DFT results

| Formula | Space group | Case | Method | Remark | Calculated band gap [eV] | lab value |
|---|---|---|---|---|---|---|
| AgCuSc2Se4 | I-4 | at 4 GPa | hybrid DFT (HSE06) | - | 2.3 | - |
| TaW4 | P-1 | - | hybrid DFT (HSE06) | - | 0.0 | - |
| TiVW2 | Cmmm | - | BEEF-vdW | - | 0.0 | - |
| ZnBeSi2Sb4 | I-4 | - | hybrid DFT (HSE06) | - | 1.1 | - |
| TlCu4Mg | F-43m | - | hybrid DFT (HSE06) | - | 0.0 | - |
| AlGaAgRu | F-43m | - | hybrid DFT (HSE06) | - | 0.0 | - |
| Sc6Ni3RhCo2 | Immm | - | DFT (PBEsol) | - | 0.0 | - |
| Ga6NP4As | P3m1 | - | LC-ωPBE | - | 4.7 | - |
| SnPb2Ba3S6 | C2 | - | r²SCAN+rVV10+SOC | - | 1.7 | - |
| zinc blende cadmium selenide | F-43m | - | rMGGAC | - | 1.8 | band gap 1.7 eV (sphalerite, 300 K, direct) |
| Fe3Zr8Ge | P422 | - | DFT-LDA | - | 0.0 | - |
| NiMnCr4Se8 | F-43m | - | hybrid DFT (HSE06) | doubtful | 0.0 | - |